At the r2SCAN level, InIrZn₂ [Cmcm] shows a net spin moment of 0.00 Bohr magnetons per atom. At the PBE level, B₄Nb₂Zr [Immm] shows a net spin moment of 0.00 Bohr magnetons per atom. At the r2SCAN+rVV10 level, RhI3 [C2/m] shows a net spin moment of 0.00 Bohr magnetons per atom. At the PBE level, Cu₃FeS₈ [R3̄] shows a net spin moment of 0.00 Bohr magnetons per atom. At the HSE06 level, Se₂TeY₂ [Immm] shows a net spin moment of 0.00 Bohr magnetons per atom. At the PBE level, Ba₂H₃NO₆ [P6̄2m] shows a net spin moment of 0.00 Bohr magnetons per atom. According to HSEsol, Ag₃CsS₂ [P6₃/mmc] has a net spin moment of 0.00 Bohr magnetons per atom. At the PBE0 level, Cl₃H₄LuSi [R3̄] shows a net spin moment of 0.00 Bohr magnetons per atom. According to PBE, BLi₄Si [R3̄m] has a net spin moment of 0.00 Bohr magnetons per atom. According to r2SCAN+U, Hf₃In₂O₉ [C2] has a net spin moment of 0.00 Bohr magnetons per atom. According to r2SCAN, Co₁₄Pb₇Te₆Zr₁₃ [R3] has a net spin moment of 0.00 Bohr magnetons per atom. According to r2SCAN, C₂MgN₂Ni [R3̄m] (remark: the magnetic order is undecided) has a net spin moment of 0.04 Bohr magnetons per atom. At the r2SCAN+rVV10 level, WAs2 [C2/m] shows a net spin moment of 0.00 Bohr magnetons per atom. At the r2SCAN level, Ge₆La₂Pt [Cm] shows a net spin moment of 0.00 Bohr magnetons per atom. According to r2SCAN+rVV10, AlO₄RbSi [P6₃] has a net spin moment of 0.00 Bohr magnetons per atom. At the r2SCAN0 level, Cl₆K₃Y [Fm3̄m] shows a net spin moment of 0.00 Bohr magnetons per atom. According to r2SCAN, GaO₄Ta [I4₁md] has a net spin moment of 0.00 Bohr magnetons per atom. According to r2SCAN+rVV10, BiCaCl₂ [R3̄m] has a net spin moment of 0.00 Bohr magnetons per atom. According to r2SCAN, Hf₂N₅ScTi [Cm] has a net spin moment of 0.00 Bohr magnetons per atom. At the r2SCAN level, LiLuIn2 [Fm-3m] shows a net spin moment of 0.00 Bohr magnetons per atom. At the PBE level, Pd6Pt2Se [Cmmm] shows a net spin moment of 0.00 Bohr magnetons per atom. At the PBEsol level, PrAg4Zn [R3m] (remark: 4f moments left out) shows a net spin moment of 0.00 Bohr magnetons per atom. According to r2SCAN, UTi2N2 [P-3m1] has a net spin moment of 0.08 Bohr magnetons per atom. According to r2SCAN, AlN₅Ti₃ [Cm] has a net spin moment of 0.00 Bohr magnetons per atom. At the r2SCAN level, ReMn6Ir6 [I4/mmm] shows a net spin moment of 0.00 Bohr magnetons per atom. According to PBE, F₆K₃Tb [P2₁/c] (remark: 4f moments left out) has a net spin moment of 0.00 Bohr magnetons per atom. At the r2SCAN+rVV10 level, CuNb₂Se₄ [P3m1] shows a net spin moment of 0.00 Bohr magnetons per atom. At the PBE level, Ge₃Nd₂Zn₆ [P6̄2m] (remark: 4f moments left out) shows a net spin moment of 0.00 Bohr magnetons per atom. According to PBE, P₃Ti₄ [I4̄3d] has a net spin moment of 0.00 Bohr magnetons per atom. According to PBE, YCoBH [P4/nmm] has a net spin moment of 0.00 Bohr magnetons per atom. At the HSEsol level, GaSe₂Tl [I4̄m2] shows a net spin moment of 0.00 Bohr magnetons per atom. According to PBE, K4Li2Y3H11 [I4mm] has a net spin moment of 0.00 Bohr magnetons per atom.